Calculated properties

When an added Sb atom (bonded to 3 O at 1.94 to 2.01 Å; 4.8 Å into the amorphous SiO2 from the interface at the Si face (0001) of 4H-SiC) at a Si dangling bond (backed by three O) with Sb in place of the Si (charge 0; 4.8 Å into the amorphous SiO2 from the interface at the Si face (0001) of 4H-SiC) in a stack of 4H-SiC slab with SiO2-covered polar surfaces is calculated with r2SCAN ΔSCF on HSE06 geometries (remark: atoms' shifts narrowly missed their lab check; one small model of the interface), the difference of the Sb 3d binding energy from that of gaseous SbH3 (the solid's counted from the valence band maximum of 4H-SiC, and the gas's from the vacuum level) is -6.11 eV.